{"formula": "dangling bond of Si3≡Si• type near the Si(001)/Al2O3 interface", "case": "0.5 Å into the Si from interface 2, the lower (001) face of Si against Al2O3, total charge -1, reaction: Si-H + H in a bond of the channel → bare Si + H2", "xc": "HISS", "remark": "one path at one site in one model; the bonds that change differ from those named; the same calculation in HSE06 missed its lab check", "E_a (forward) [eV]": 1.28, "back-reaction barrier, E_b,rev [eV]": 1.11, "reaction energy, ΔE [eV]": 0.17}
{"formula": "amorphous mixed oxide of indium, gallium and zinc in the atomic proportions 3:2:1", "case": "O atom (bonded to 4 In; 2.54 Å from the defect) at an O vacancy (charge +2; the missing O was bonded to 4 In; nearest metals In at 2.3 Å, In at 2.5 Å, In at 2.6 Å, In at 2.9 Å and In at 3.2 Å)", "xc": "HSE06 on r²SCAN geometries", "remark": "such values missed their lab check; a learned potential made the glass", "¹⁷O C_Q [MHz]": -1.29}
{"formula": "α-cristobalite SiO2(101) surface with 4.9 single silanol groups per nm²", "case": "band of the O-H stretch of OH bonded to Hf and Si (one mode per cell) at the reacting site after the step O-H* + Hf(NEt2)4 → O-Hf(NEt2)3* + HNEt2, 1.6 nm² surface cell", "xc": "rev-vdW-DF2", "remark": "the product may have lower forms", "average length of the stretching bonds [Å]": 0.979}
{"formula": "entrance-channel complex of the gas-phase InCl3 + SiH(CH3)3 → InHCl2 + SiCl(CH3)3 exchange reaction", "case": "singlet state", "xc": "r²SCAN-D4//ωB97X-D3(BJ)", "remark": "not checked against measurements", "enthalpy change from the free reactants at 298 K [kJ/mol]": -55.1}
{"formula": "a single Rh adatom on Re(0001)", "xc": "r²SCAN+rVV10", "remark": "this method missed its lab check on barriers", "E_d (hopping, easiest direction) [eV]": 0.564}
{"formula": "the reaction Ru(CH2CHCHCH2)(PhEt)* → Ru(PhEt)* + CH2CHCHCH2* on Ru(10-15) precovered with 5.9 O per nm²", "case": "1.69 nm² cell, PhEt: ethylbenzene", "xc": "harmonic transition-state theory on RPBE//rev-vdW-DF2", "remark": "the layer rearranges into a higher form than its reference, and a lower one may exist; the search may have missed a lower arrangement of the layer; may be too fast, as any rise to the separated fragments isn't counted", "base-10 logarithm of the forward reaction rate constant in s⁻¹ at 200 °C": 11.2, "base-10 logarithm of the forward reaction rate constant in s⁻¹ at 300 °C": 11.5, "base-10 logarithm of the forward reaction rate constant in s⁻¹ at 400 °C": 11.7, "log10 of the probability of reaction per impinging gas molecule at 300 °C, provided the layer does not block it": -6.0}
{"formula": "reaction RuCl2(CO)3* + H* → RuCl(CO)3* + HCl* on Al-terminated RuAl(100) precovered with 13.0 H per nm²", "case": "supercell area of 1.07 nm²", "xc": "harmonic transition-state theory on optB88-vdW//rev-vdW-DF2", "remark": "the same calculation in rev-vdW-DF2 missed its lab check on clean surfaces' barriers; the layer rearranges into a higher form than its reference, and a lower one may exist; it may split as it lands; only an estimate, as no saddle converged; may be too fast, as any rise to the separated fragments isn't counted", "log10 of the forward reaction rate per site in s⁻¹ at unit coverages and 200 °C": -10.6, "log10 of the forward reaction rate per site in s⁻¹ at unit coverages and 300 °C": -6.4, "log10 of the forward reaction rate per site in s⁻¹ at unit coverages and 400 °C": -3.4}
{"formula": "non-crystalline In-Ga oxide of metal composition In:Ga = 1:2", "case": "Ga atom (bonded to 4 O at 1.82 to 1.89 Å), undefected host, quenched structure no. 5", "xc": "r2SCAN", "remark": "such values missed their lab check; a learned potential made the glass", "⁷¹Ga quadrupole coupling constant (C_Q) [MHz]": -15.4, "asymmetry parameter η of the electric field gradient tensor": 0.45}
{"formula": "underdense amorphous InGaZnO4 of density 5.53 g/cm³", "case": "Zn atom (bonded to 4 O; 3.30 Å from the defect) at an O vacancy holding two H (charge 0; as two H on metals; the missing O was bonded to 3 In and 1 Ga; nearest metals Ga at 1.9 Å, In at 2.3 Å, In at 2.4 Å, In at 2.8 Å and Zn at 3.3 Å)", "xc": "r2SCAN", "remark": "such values missed their lab check; a learned potential made the glass; includes a lasting rearrangement of the glass", "⁶⁷Zn quadrupole coupling constant (C_Q) [MHz]": -20.9, "asymmetry parameter η of the electric field gradient tensor": 0.51}
{"formula": "(100)-oriented β-ZrF4 surface", "case": "reaction Zr(OH)3* + F* + H2O(g) → Zr(OH)4* + HF(g) at a top Zr atom (originally bonded to 6 F), 1.54 nm² supercell", "xc": "HSE06-D3(BJ)//r²SCAN+rVV10", "remark": "not checked against measurements", "energy of reaction for ligand uptake [eV]": 0.45}
{"formula": "a Si dangling bond (backed by three C) with added NH2 near the interface of nitrided SiO2 on the polar faces of 4H-SiC", "case": "0.7 Å into the 4H-SiC from interface 1, the Si face, (0001), of 4H-SiC against nitrided SiO2", "xc": "HSE06", "remark": "one site in one model; its depth differs with its charge", "net spin moment of the cell at charge 0 [μ_B]": 0.00}
{"formula": "reaction AlCl* + H* → Al* + HCl* on Al/Cu-terminated θ-CuAl2(101)", "xc": "rev-vdW-DF2", "length of the breaking Al-Cl bond in the transition state [Å]": 2.66, "Cl-H bond length in the transition state (forming bond) [Å]": 1.51, "abs(ν_imag) at the TS, rigid slab [cm-1]": 446, "net Bader charge of the adsorbate at the transition state [e]": 0.14, "zero-point vibrational energy correction to the forward reaction barrier [eV]": -0.10}
{"formula": "W_ad on the Si-terminated (101) surface of WSi2 (C11b)", "case": "most stable termination, unreconstructed", "xc": "RPBE + transition-state theory with r²SCAN vibrations", "remark": "the same calculation in r2SCAN missed its lab check on pure metals' adatoms; a lower path may exist; uses lower magnetic states in which it wasn't relaxed; this ideal face wouldn't be stable in equilibrium", "log10 D_defect (cm²/s) at 300 °C, ⊥ [010]": -17.6}
{"formula": "clean TaC(100) surface with an adsorbed Nb_5 cluster", "case": "most favorable adsorption geometry found, cluster unreacted with the surface", "xc": "PBEsol", "remark": "the same calculation in r2SCAN+rVV10 missed its lab check", "binding energy per atom relative to isolated adatoms (positive = bound) [eV]": 1.59, "E_detach (one atom to an isolated adatom) [eV]": 1.20, "formation energy per metal atom (reference: bulk metal) [eV]": 1.03, "dissociation energy into adsorbed 3-atom and 2-atom clusters [eV]": 2.08}
{"formula": "InAlP2 (P-4m2) doped with magnesium to 6.8×10²⁰ cm⁻³ (6.25% of the aluminum sites)", "case": "ordered alloy, neutral dopants in a periodic supercell, undoped r2SCAN lattice parameters, without SOC", "xc": "r2SCAN", "remark": "the same calculation in HSE06 missed its lab check", "calculated doping-induced band gap change between the host-like band edges [eV]": 0.007}
{"formula": "ZrCl4 adsorbed on zinc-blende ZnS(110), with one H2S for each top Zn, a third of them split into SH and H", "case": "coverage 0.82 per nm², intact", "xc": "r²SCAN+rVV10", "remark": "at best metastable, as a reacted form is lower in r2SCAN+rVV10", "surface deformation energy [eV]": 0.16, "adsorbate deformation energy [eV]": 0.39, "interaction energy between the deformed adsorbate and the deformed surface [eV]": -1.51, "nonlocal vdW term of the adsorption energy [eV]": -0.37, "adsorption-induced change in zero-point energy [eV]": 0.02, "ω_max of the adsorbate (harmonic) [cm-1]": 395}
{"formula": "isolated Al adatom on an unsupported SnO monolayer", "xc": "r²SCAN+rVV10", "thermodynamically stable charge state with the Fermi level at mid-gap [e]": 0.00}
{"formula": "NbN", "sg": "P-6m2, no. 187", "case": "Fe substitutional on Nb, chemical potentials bounded by the elemental phases or spontaneous vacancy formation, competing compounds not considered", "xc": "optB86b-vdW on r²SCAN geometries", "remark": "not checked against measurements", "solution energy of Fe under Nb-rich conditions, relative to bulk Fe [eV]": 2.80, "solution energy of Fe under N-rich conditions, relative to bulk Fe [eV]": 0.13}
{"formula": "Ag(111) (clean surface)", "case": "ordered monolayer of the phosphonic acid C6H7O3P (R-PO(OH)2 → RPO3* + H2, R = phenyl), packing density 4.63 molecules/nm², 2 per supercell", "xc": "optB88-vdW on rev-vdW-DF2 geometries", "remark": "not checked against measurements", "average reaction energy per adsorbate (uncoated surface and gas as reference, negative = favourable) [eV]": -0.28}
{"formula": "YAl3N4", "sg": "Cm", "case": "interstitial Mn, an ordered alloy", "xc": "r2SCAN", "remark": "this charge state isn't settled", "minimum Mn–N interatomic distance in charge state -2 [Å]": 1.96}
{"formula": "H3PO4-assisted aqueous-phase reaction GeH(GeH3)(OH)-GeH3 + H2O (Ge–Ge cleavage, Ge cluster model)", "case": "direct mechanism with no adduct intermediate, 3 additional explicit waters, etchant concentration 1 mol/L", "xc": "PBE0-D3(BJ)/SMD//B3LYP-D4", "remark": "this method missed its lab check", "relative Gibbs energy of the pre-reactive complex (25 °C, separated reactants as zero) [kJ/mol]": 18.5, "ΔG(TS1) vs. separated reactants (Ge-O forms, Ge-Ge breaks, H transfer, 25 °C) [kJ/mol]": 145.8, "Gibbs free energy of the intermediate (bond cleaved, new group on the central atom) relative to the separated reactants at 25 °C [kJ/mol]": 136.2, "Gibbs free energy of the product complex relative to the separated reactants at 25 °C [kJ/mol]": 23.1}
{"formula": "baddeleyite-type HfO2", "case": "Ba substitutional on Hf next to an O vacancy, ground-state configuration in each charge state", "xc": "r2SCAN", "remark": "not checked against measurements", "lowest of the three principal elastic dipole components, charge -2, Fermi level pinned to the VBM (positive = lattice dilation) [eV]": 8.7, "middle principal elastic dipole moment at charge -2, Fermi level at VBM (sign convention: positive expands the crystal) [eV]": 20.2, "largest principal elastic dipole component, q = -2, Fermi level referenced to and set at the VBM (positive sign for lattice dilation) [eV]": 28.8}
{"formula": "an O vacancy near the interface of Al2O3/SiO2 on Si(001)", "case": "2.2 Å into the amorphous SiO2 from interface 3, the second interface of SiO2 with Al2O3, at a site bonded to 1 Al + 1 Si", "xc": "TASK", "remark": "one site in one model; shallow levels aren't counted", "stable defect charge state q from VBM to CBM of Si [e]": 0.00}
{"formula": "AlN", "sg": "P63mc, no. 186", "case": "ordered alloy formed by replacing 1 out of every 8 Al atoms with C, wz-Al7CN8, charge-neutral, SG Cm, shear loading on (10-10) along [-12-10], remaining stresses relaxed", "xc": "r2SCAN", "remark": "the cell distorts with no load, and only one orientation of that was followed", "strain perpendicular to the slip plane at a shear strain of 19% [%]": 2.7, "strain perpendicular to the slip plane at a shear strain of 21% [%]": 3.1, "strain perpendicular to the slip plane at a shear strain of 24.5% [%]": 3.8}